DFT results

compound  space group  system  method  remark  result  lab value
CuGe₃Te₄  #65  -  r²SCAN  -  density of states within about 0.2 eV of the Fermi level 0.393 states/eV per atom  -
rock-salt titanium mononitride  #225  +1.5% [111] uniaxial strain  PET-OMAD-S (machine-learned potential)  -  lowest optical phonon at the zone centre (negative if imaginary) 523.6 cm⁻¹  -
ordered Na₀.₅Li₀.₅TaO₃  #225  pressure: 2.5 GPa  PBEsol  -  lattice constant a 7.851 Å; density 6.696 g/cm³; mean distance to the nearest neighbour 2.125 Å; mean distance from the Na site to its 12 nearest neighbours 2.776 Å  -
ordered Hg₀.₅Zn₀.₅SnO₂  #99  -  LDA  doubtful: it includes the strain energy of another functional's geometry  energy of formation -0.95 eV/atom  -
La₂NiTiO₆  #123  -  LDA  doubtful: it includes the strain energy of another functional's geometry  energy of formation -3.10 eV/atom  -
NdFeSi  #129  (001) biaxial strain, ε = -1.5%  PBE  -  lattice constant a 4.007 Å; lattice constant c 6.959 Å; density 6.782 g/cm³; mean distance to the nearest neighbour 2.528 Å; shortest distance from Nd to its first shell of neighbours 2.963 Å; longest distance from Nd to its first shell of neighbours 3.333 Å  unstrained NdFeSi (PbFCl type, P4/nmm): a = 4.057, c = 6.893 Å
Zr₆NbN₇  #166  -  MACE-MPA-0 (machine-learned potential)  without LO-TO splitting  top optical phonon 478 cm-1  -
Hf₂TiO₆  #139  -  PBEsol  -  lattice constant a 3.508 Å; lattice constant c 14.88 Å; density 9.083 g/cm³; mean distance to the nearest neighbour 2.138 Å; shortest distance from Ti to its first shell of neighbours 2.119 Å; longest distance from Ti to its first shell of neighbours 2.119 Å  -
Ge₂SnC₃  #156  -  MACE-MPA-0 (machine-learned potential)  doubtful: it includes the strain energy of another functional's geometry  energy of formation 0.86 eV/atom  -
ordered Mo₀.₂₅W₀.₇₅S₂  #44  -  r2SCAN+rVV10  -  volume 18.1 Å³/atom  -
ordered Hf₀.₂₅Zr₀.₇₅S₀.₅Se₁.₅  #6  +3% [010] uniaxial strain  SevenNet-0+D3(BJ) (machine-learned potential)  -  energy relative to the unstrained cell 5.213 meV/atom; uniaxial stress, positive in tension 2.313 GPa  -
CuZnInSb₂  #47  pressure: 3 GPa  PBE  -  computed band gap 0.00 eV  -
Ru2PdNiSi2  P-6m2  -  PBE  -  lattice constant a 4.054 Å; lattice constant c 5.498 Å; density 8.983 g/cm³; mean distance to the nearest neighbour 2.433 Å  -
Ga₂SiO₅  #58  (010) biaxial strain, ε = +1%  HSE06@PBE  -  computed smallest direct gap 4.846 eV  -
Cd₂AuAg  #225  in the unit cell of Mg₂AuAg  PET-OMAD-S (machine-learned potential)  without LO-TO splitting  top optical phonon 149 cm-1  -
Cu₃AsS₃  #161  -  PET-MAD-S 1.6 (machine-learned potential)  -  shear modulus (Hill average) 19.97 GPa; Young's modulus (Hill average) 52.40 GPa; elastic constant C11 85.04 GPa; elastic constant C12 36.34 GPa; elastic constant C13 33.49 GPa; elastic constant C33 53.73 GPa  -